monoclinic NaAgGeSeS2 (Cc) / r2SCAN+rVV10 / calculated density: 4.20 g/cm^3 / ΔE vs. competing phases: 28 meV/atom / cohesive energy (E_coh): 3.48 eV per atom
trigonal RuPt2 (P-3m1) / r²SCAN / calculated density: 18.51 g/cm^3 / cohesive energy (E_coh): 5.86 eV per atom / D(EF): 1.264 per eV per atom
tetragonal CsIn2SbSe2 (P-4m2) / r2SCAN+rVV10 / calculated density: 5.28 g/cm^3 / ΔE vs. competing phases: 75 meV/atom / cohesive energy (E_coh): 3.14 eV per atom
orthorhombic Rh6GeSiAs2 (Amm2) / PBEsol / calculated density: 9.12 g/cm^3 / ΔE vs. competing phases: 52 meV/atom / D(EF): 0.43 per eV per atom
ZrGaAl2 (I4/mmm) / r²SCAN / calculated density: 5.11 g/cm^3 / ΔE vs. competing phases: 17 meV/atom / cohesive energy (E_coh): 4.45 eV per atom / D(EF): 0.29 per eV per atom
tetragonal Cd14GeTe16 (I-42m) / r2SCAN+rVV10 / calculated density: 5.72 g/cm^3 / ΔE vs. competing phases: 7 meV/atom / cohesive energy (E_coh): 2.49 eV per atom
monoclinic InAl2N3 (Cc) / r²SCAN / calculated density: 4.91 g/cm^3 / ΔE vs. competing phases: 50 meV/atom / cohesive energy (E_coh): 5.07 eV per atom
NiTi9O15 (P-1) / r²SCAN / calculated density: 4.72 g/cm^3 / ΔE vs. competing phases: 85 meV/atom / cohesive energy (E_coh): 6.60 eV per atom / D(EF): 0.25 per eV per atom
monoclinic BiVWO7 (P2_1) / r2SCAN+rVV10 / calculated density: 7.50 g/cm^3 / ΔE vs. competing phases: 106 meV/atom / cohesive energy (E_coh): 5.71 eV per atom
trigonal Sr4Ca2Mn2TiGe3O18 (P-3) / r²SCAN / calculated density: 5.54 g/cm^3 / ΔE vs. competing phases: 58 meV/atom / cohesive energy (E_coh): 5.51 eV per atom
cubic FeCo3Al4 (Im-3m) / r²SCAN / calculated density: 6.26 g/cm^3 / ΔE vs. competing phases: 16 meV/atom / cohesive energy (E_coh): 4.60 eV per atom / D(EF): 0.25 per eV per atom
tetragonal Ti2IrGa2 (I4/mmm) / r²SCAN / calculated density: 9.16 g/cm^3 / ΔE vs. competing phases: 227 meV/atom / cohesive energy (E_coh): 4.94 eV per atom / D(EF): 0.69 per eV per atom
rhombohedral Hf3SnC2Sb (R3m) / r²SCAN / calculated density: 10.08 g/cm^3 / ΔE vs. competing phases: 78 meV/atom / cohesive energy (E_coh): 6.47 eV per atom / D(EF): 0.33 per eV per atom
rhombohedral CuAu3Be4 (R3) / r²SCAN / calculated density: 11.77 g/cm^3 / ΔE vs. competing phases: 40 meV/atom / cohesive energy (E_coh): 3.78 eV per atom / D(EF): 0.26 per eV per atom
monoclinic CsY16Ni14Bi14Te4 (Pm) / r2SCAN+rVV10 / calculated density: 7.81 g/cm^3 / ΔE vs. competing phases: 36 meV/atom / cohesive energy (E_coh): 4.63 eV per atom / D(EF): 0.07 per eV per atom
monoclinic Sr2VO3N (P2_1/c) / r²SCAN / calculated density: 4.49 g/cm^3 / cohesive energy (E_coh): 5.74 eV per atom